First-principles data

Ti3Nb3Sn2 (No. 155) | PBE | volume 18.4 A^3/atom
GdNiP (No. 187) | r²SCAN | shear modulus μ 66 GPa | Young's modulus of elasticity 168 GPa
Na2CuAs (No. 63) | r2SCANh | theoretical VBM–CBM gap 1.35 eV
Cs3InCl6 (No. 225) | r²SCAN | density 3.18 g/cm³ | E_coh 3.18 eV atom⁻¹